{"compound": "Li3HF2", "space_group": "Immm", "method": "RS-DDH", "theoretical smallest direct gap [eV]": 9.460}